We ran DFT-LDA on the Sc-Au-In compound ScAuIn (F-43m, no. 216) and found that its lowest q = 0 optical phonon frequency ν<sub>opt</sub> (minus sign if imaginary) is 148.5 cm⁻¹.
We ran SOGGA on gadolinium silver oxide (GdAgO) (P4/nmm, no. 129) and found that its lowest q = 0 optical phonon frequency ν<sub>opt</sub> (minus sign if imaginary) is 46.33 cm⁻¹.
We ran GGA-PBEsol on the Sc-Al-Ga compound ScAlGa (I4/mmm, no. 139) and found that its lowest q = 0 optical phonon frequency ν<sub>opt</sub> (minus sign if imaginary) is 101.1 cm⁻¹, its phonon contribution to the basal-plane electrical resistivity at 300 K is 17.07 uOhm cm, its phonon-induced electrical resistivity in the c direction at 300 K is 19.45 uOhm cm, its e-ph coupling constant is 0.277 and its electron mean free path at 300 K is 8.555 nm.
When magnesium silver indium selenide (Mg<sub>2</sub>AgInSe<sub>4</sub>) (I-42m, no. 121) (under biaxial strain of +1.5% in the (100) plane, other dimensions fixed) is calculated with GGA-PBEsol, the lowest q = 0 optical phonon frequency ν<sub>opt</sub> (minus sign if imaginary) is 46.99 cm⁻¹.
When MoGeO<sub>2</sub> (R-3m, no. 166) (uniaxial strain ∥ [11-20]: -2%) is calculated with GGA-PBEsol, the lowest q = 0 optical phonon frequency ν<sub>opt</sub> (minus sign if imaginary) is 75.05 cm⁻¹.
When gold silver indium antimonide (Au<sub>2</sub>Ag<sub>8</sub>InSb) (C2/m, no. 12) (at 10 GPa) is calculated with r²SCAN, the lowest q = 0 optical phonon frequency ν<sub>opt</sub> (minus sign if imaginary) is 61.02 cm⁻¹.
When H<sub>3</sub>OCl (R3m, no. 160) is calculated with rVV10, the lowest q = 0 optical phonon frequency ν<sub>opt</sub> (minus sign if imaginary) is 184.6 cm⁻¹.
When niobium telluride (Nb<sub>3</sub>Te<sub>2</sub>) (I4/mmm, no. 139) ((001)-plane biaxial strain: -1%) is calculated with r2SCAN+D3(BJ), the lowest q = 0 optical phonon frequency ν<sub>opt</sub> (minus sign if imaginary) is 53.23 cm⁻¹.